corundum (Al2O3), pair made of a vacancy on the oxygen sublattice and carbon replacing aluminum | PBE0 (remark: C_Al–v_O(-2) can rearrange into a lower defect; C_Al–v_O(-4) can rearrange into a lower defect; C_Al–v_O(-4) may not be converged; C_Al–v_O can rearrange into a lower defect; the host may rearrange around C_Al–v_O(-4)) | (2-/4-) transition level above the valence band: 7.31 eV
InN3O9 (space group Cc), fluorine replacing oxygen, Wyck. 4a, frac. coords. 0.04 0.33 0.81 | r2SCAN with HSE06 band edges | (+/0) donor level above the valence band: 1.91 eV | (+/0) donor level below the conduction band: 3.39 eV | (0/-) acceptor level above the valence band: 2.76 eV | (0/-) acceptor level below the conduction band: 2.54 eV
MgS2O7 (space group P-1), Mg vacancy, site 1a at 0 0 0 | HSE06 (remark: further charges may be stable) | (0/-) acceptor level above the valence band: 1.18 eV | (0/-) acceptor level below the conduction band: 6.68 eV | (-/2-) double acceptor level above the valence band: 1.80 eV | (-/2-) double acceptor level below the conduction band: 6.06 eV
Ag2ZrSe2O6F2 (space group Cmce), native oxygen interstitial | r2SCAN with HSE06 band edges (remark: further charges may be stable) | (0/2-) transition level above the valence band: 2.28 eV | (0/2-) transition level below the conduction band: 1.47 eV
V2O5 (space group Cc), chlorine replacing oxygen, Wyck. 4a, frac. coords. 0.52 0.16 0.02 | HSE06 | (+/0) donor level above the valence band: 1.68 eV | (+/0) donor level below the conduction band: 1.29 eV
monoclinic Ga2O3, pair made of nitrogen replacing oxygen and lithium replacing gallium | HSE06 (remark: Li_Ga–N_O(+5) has rearranged away from the named sites; the host may rearrange around Li_Ga–N_O(+5); Li_Ga–N_O(+5) may not be converged) | (5+/3+) transition level above the valence band: 0.77 eV | (5+/3+) transition level below the conduction band: 3.41 eV
matlockite-type BiOCl, antisite chlorine on the oxygen sublattice | HSE06 | (+/0) donor level above the valence band: 3.58 eV | (+/0) donor level below the conduction band: 0.00 eV
olivine-type Mg2GeSe4, antisite germanium on the magnesium sublattice, Wyck. 4a, frac. coords. 0 0 0 | r2SCAN with HSE06 band edges (remark: further charges may be stable) | (2+/+) double donor level above the valence band: 0.48 eV | (2+/+) double donor level below the conduction band: 1.95 eV | (+/0) donor level above the valence band: 0.86 eV | (+/0) donor level below the conduction band: 1.56 eV
RbBiCr4O14 (space group P21/c), Bi on Rb's site | HSE06 | (2+/+) double donor level above the valence band: 2.12 eV | (2+/+) double donor level below the conduction band: 1.31 eV
AcBi3S6 (space group P21/m), F on S's site, site 2e at 0.57 0.25 0.9 | r2SCAN+rVV10 with HSE06 band edges (remark: further charges may be stable) | (+/-) transition level above the valence band: 1.73 eV | (+/-) transition level below the conduction band: 0.31 eV
monoclinic HfO2 (space group P21/c), pair made of niobium replacing hafnium and barium replacing hafnium | HSE06 (remark: the host may rearrange around Ba_Hf–Nb_Hf(+1)) | (+/-) transition level above the valence band: 1.39 eV | (+/-) transition level below the conduction band: 4.30 eV
Bi2P4O13 (space group C2/c), lithium at an interstitial site | r2SCAN with HSE06 band edges | (+/0) donor level above the valence band: 4.78 eV | (+/0) donor level below the conduction band: 1.55 eV